1. Ru3CuAl4 (space group Pmmm): r²SCAN plasma energy 4.86 eV, vF,rms 7.47 ×10⁵ m/s, product of resistivity and mean free path 16.0 ×10⁻¹⁶ Ω m², lowest Drude plasma frequency 4.16 eV, max. plasma freq. 5.28 eV, resistivity × MFP along the best axis 13.5 ×10⁻¹⁶ Ω m²
2. Au4Bi2GaIn (space group P2/m): r²SCAN plasma energy 7.62 eV, vF,rms 11.0 ×10⁵ m/s, product of resistivity and mean free path 9.82 ×10⁻¹⁶ Ω m², lowest Drude plasma frequency 7.09 eV, max. plasma freq. 8.28 eV, resistivity × MFP along the best axis 8.26 ×10⁻¹⁶ Ω m²
3. Mg5Au4Zn2 (space group C2/m): r²SCAN plasma energy 6.22 eV, vF,rms 10.5 ×10⁵ m/s, product of resistivity and mean free path 14.1 ×10⁻¹⁶ Ω m², lowest Drude plasma frequency 5.46 eV, max. plasma freq. 6.79 eV, resistivity × MFP along the best axis 12.4 ×10⁻¹⁶ Ω m²
4. V3CoRh2 (space group Cmmm): r²SCAN plasma energy 3.95 eV, vF,rms 3.04 ×10⁵ m/s, product of resistivity and mean free path 10.6 ×10⁻¹⁶ Ω m², lowest Drude plasma frequency 3.12 eV, max. plasma freq. 4.61 eV, resistivity × MFP along the best axis 7.53 ×10⁻¹⁶ Ω m²
5. CuP2Ti6 (space group P-62m): r²SCAN plasma energy 3.00 eV, vF,rms 2.71 ×10⁵ m/s, product of resistivity and mean free path 15.2 ×10⁻¹⁶ Ω m², lowest Drude plasma frequency 1.92 eV, max. plasma freq. 4.42 eV, resistivity × MFP along the best axis 7.03 ×10⁻¹⁶ Ω m²
6. BCs2H4 (space group P2_1/m): r²SCAN+rVV10 plasma energy 1.88 eV, vF,rms 4.82 ×10⁵ m/s, product of resistivity and mean free path 67.1 ×10⁻¹⁶ Ω m², lowest Drude plasma frequency 0.23 eV, max. plasma freq. 2.30 eV, resistivity × MFP along the best axis 44.1 ×10⁻¹⁶ Ω m²
7. Co2GaNi2 (space group R-3m): r²SCAN plasma energy 3.50 eV, vF,rms 3.10 ×10⁵ m/s, product of resistivity and mean free path 13.3 ×10⁻¹⁶ Ω m², lowest Drude plasma frequency 3.43 eV, max. plasma freq. 3.54 eV, resistivity × MFP along the best axis 12.2 ×10⁻¹⁶ Ω m²
8. Au4Mg2SrZn (space group R-3m): r²SCAN plasma energy 4.86 eV, vF,rms 7.97 ×10⁵ m/s, product of resistivity and mean free path 17.9 ×10⁻¹⁶ Ω m², lowest Drude plasma frequency 3.35 eV, max. plasma freq. 5.46 eV, resistivity × MFP along the best axis 14.7 ×10⁻¹⁶ Ω m²
9. Br9Cs3Pu2Rb (space group C2/m): r²SCAN+U plasma energy 0.25 eV, vF,rms 0.52 ×10⁵ m/s, product of resistivity and mean free path 447 ×10⁻¹⁶ Ω m², lowest Drude plasma frequency 0.02 eV, max. plasma freq. 0.40 eV, resistivity × MFP along the best axis 176 ×10⁻¹⁶ Ω m²
10. Ca2In5Sn5 (space group P-1): r²SCAN plasma energy 4.82 eV, vF,rms 7.53 ×10⁵ m/s, product of resistivity and mean free path 17.3 ×10⁻¹⁶ Ω m², lowest Drude plasma frequency 4.06 eV, max. plasma freq. 5.20 eV, resistivity × MFP along the best axis 15.1 ×10⁻¹⁶ Ω m²
11. ScAu2Al2 (space group I4/mmm): r²SCAN plasma energy 5.76 eV, vF,rms 6.41 ×10⁵ m/s, product of resistivity and mean free path 10.4 ×10⁻¹⁶ Ω m², lowest Drude plasma frequency 4.66 eV, max. plasma freq. 6.24 eV, resistivity × MFP along the best axis 9.10 ×10⁻¹⁶ Ω m²
12. NbRhRuSn (space group I-4m2): r²SCAN plasma energy 2.64 eV, vF,rms 3.44 ×10⁵ m/s, product of resistivity and mean free path 28.4 ×10⁻¹⁶ Ω m², lowest Drude plasma frequency 1.99 eV, max. plasma freq. 3.61 eV, resistivity × MFP along the best axis 17.0 ×10⁻¹⁶ Ω m²